| compound | space group | functional | result |
|---|---|---|---|
| Sc3AlSi2 | #71 | r²SCAN | plasma frequency 3.30 eV; rms Fermi velocity 3.77 ×10⁵ m/s; resistivity times mean free path 17.6 ×10⁻¹⁶ Ω m²; lowest plasma frequency 2.15 eV; highest plasma frequency 4.33 eV; resistivity times mean free path along best axis 10.1 ×10⁻¹⁶ Ω m² |
| Ti5Rh6In | #10 | r²SCAN | plasma frequency 2.02 eV; rms Fermi velocity 2.29 ×10⁵ m/s; resistivity times mean free path 31.0 ×10⁻¹⁶ Ω m²; lowest plasma frequency 1.67 eV; highest plasma frequency 2.52 eV; resistivity times mean free path along best axis 21.1 ×10⁻¹⁶ Ω m² |
| Sc2Mg5In | Amm2 | r²SCAN | plasma frequency 3.58 eV; rms Fermi velocity 4.26 ×10⁵ m/s; resistivity times mean free path 18.2 ×10⁻¹⁶ Ω m²; lowest plasma frequency 3.45 eV; highest plasma frequency 3.73 eV; resistivity times mean free path along best axis 16.0 ×10⁻¹⁶ Ω m² |
| Cu5Al | #12 | r²SCAN | plasma frequency 8.59 eV; rms Fermi velocity 10.9 ×10⁵ m/s; resistivity times mean free path 7.42 ×10⁻¹⁶ Ω m²; lowest plasma frequency 8.30 eV; highest plasma frequency 8.82 eV; resistivity times mean free path along best axis 7.01 ×10⁻¹⁶ Ω m² |
| Ti5MoFe4 | #123 | r²SCAN | plasma frequency 4.12 eV; rms Fermi velocity 4.45 ×10⁵ m/s; resistivity times mean free path 13.8 ×10⁻¹⁶ Ω m²; lowest plasma frequency 2.67 eV; highest plasma frequency 4.68 eV; resistivity times mean free path along best axis 10.6 ×10⁻¹⁶ Ω m² |
| Hf6PdTe2 | #189 | r²SCAN | plasma frequency 3.09 eV; rms Fermi velocity 4.15 ×10⁵ m/s; resistivity times mean free path 21.9 ×10⁻¹⁶ Ω m²; lowest plasma frequency 1.21 eV; highest plasma frequency 5.08 eV; resistivity times mean free path along best axis 8.19 ×10⁻¹⁶ Ω m² |
| Ca2ZnAl | #225 | r²SCAN | plasma frequency 5.57 eV; rms Fermi velocity 7.96 ×10⁵ m/s; resistivity times mean free path 13.2 ×10⁻¹⁶ Ω m² |
| BaSrSn4 | P2/m | r²SCAN | plasma frequency 1.08 eV; rms Fermi velocity 5.28 ×10⁵ m/s; resistivity times mean free path 246 ×10⁻¹⁶ Ω m²; lowest plasma frequency 0.70 eV; highest plasma frequency 1.27 eV; resistivity times mean free path along best axis 173 ×10⁻¹⁶ Ω m² |
| BiScNbO6 | #102 | r²SCAN | plasma frequency 2.00 eV; rms Fermi velocity 3.34 ×10⁵ m/s; resistivity times mean free path 41.5 ×10⁻¹⁶ Ω m²; lowest plasma frequency 1.29 eV; highest plasma frequency 2.27 eV; resistivity times mean free path along best axis 32.0 ×10⁻¹⁶ Ω m² |
| YbCr2Al20 | #227 | r²SCAN | plasma frequency 2.83 eV; rms Fermi velocity 3.58 ×10⁵ m/s; resistivity times mean free path 25.2 ×10⁻¹⁶ Ω m²; spin polarisation of current 0.0 % |
| La4Co3RuSi4 | #115 | r²SCAN | plasma frequency 1.94 eV; rms Fermi velocity 2.97 ×10⁵ m/s; resistivity times mean free path 42.0 ×10⁻¹⁶ Ω m²; lowest plasma frequency 1.60 eV; highest plasma frequency 2.09 eV; resistivity times mean free path along best axis 35.3 ×10⁻¹⁶ Ω m² |
| Ti4Nb3Mo4 | C2/m | r²SCAN | plasma frequency 3.91 eV; rms Fermi velocity 3.02 ×10⁵ m/s; resistivity times mean free path 10.6 ×10⁻¹⁶ Ω m²; lowest plasma frequency 3.17 eV; highest plasma frequency 4.95 eV; resistivity times mean free path along best axis 6.80 ×10⁻¹⁶ Ω m² |
| Ta2FeB2 | #71 | r²SCAN | plasma frequency 4.38 eV; rms Fermi velocity 5.01 ×10⁵ m/s; resistivity times mean free path 13.2 ×10⁻¹⁶ Ω m²; lowest plasma frequency 4.28 eV; highest plasma frequency 4.57 eV; resistivity times mean free path along best axis 12.1 ×10⁻¹⁶ Ω m² |
| ScGe3 | #63 | r²SCAN | plasma frequency 5.31 eV; rms Fermi velocity 7.96 ×10⁵ m/s; resistivity times mean free path 14.9 ×10⁻¹⁶ Ω m²; lowest plasma frequency 3.44 eV; highest plasma frequency 6.16 eV; resistivity times mean free path along best axis 11.6 ×10⁻¹⁶ Ω m² |
| Mg16TaAl12 | #160 | r²SCAN | plasma frequency 2.96 eV; rms Fermi velocity 4.03 ×10⁵ m/s; resistivity times mean free path 26.0 ×10⁻¹⁶ Ω m²; lowest plasma frequency 2.91 eV; highest plasma frequency 2.98 eV; resistivity times mean free path along best axis 24.9 ×10⁻¹⁶ Ω m² |
| Mg8Ag6Sn | #148 | r²SCAN | plasma frequency 4.72 eV; rms Fermi velocity 6.93 ×10⁵ m/s; resistivity times mean free path 17.1 ×10⁻¹⁶ Ω m²; lowest plasma frequency 4.24 eV; highest plasma frequency 4.94 eV; resistivity times mean free path along best axis 16.3 ×10⁻¹⁶ Ω m² |